Calculated properties

Compound, Symmetry, Case, Theory, Remark, Result
La2YScO6, "P21/c, no. 14", -, MACE-MPA-0 (machine-learned potential), -, highest zone-center phonon frequency of the computed cell 598.6 1/cm; excess enthalpy over a mechanical mixture of Pnma LaScO3 and Pnma LaYO3 11.44 meV per atom
SnGe3S2Se2, R3m, "(11-20) surface, 3.9 Å film", PBEsol, -, electron affinity 3.85 eV
Ta4WC2N3, "P3m1, no. 156", "neutral W monovacancy (V_W), 40-atom cell, from the pure elements", optB86b-vdW, doubtful: it includes the strain energy of another functional's geometry, defect formation energy 5.16 eV
Ti6TlSnC2, "Fm-3m, no. 225", -, r²SCAN, -, average DOS within approximately ±0.4 eV of the Fermi level 0.855 states/eV per atom; Voigt–Reuss–Hill shear modulus 74.17 GPa; Young's modulus E in the Hill approximation 192.5 GPa; excess enthalpy over a mechanical mixture of Pm-3m Ti3SnC and Pm-3m Ti3TlC -9.738 meV per atom; νH 0.297; longitudinal acoustic velocity (polycrystalline average) 6.089 km/s